Simulation summary

According to r²SCAN, a magnesium substitutional on gallium (MgGa) in wurtzite GaN (charge -1, C3v symmetry, local vibrational mode: the 2nd highest of 2, in a phonon gap) (remark: its lab check passed, but had no case like this) has a harm. freq. of 367 cm-1 and a harmonic wavenumber ν̃ of the ²⁶Mg-labelled defect (²⁶Mg replacing ²⁴Mg) of 362 cm-1.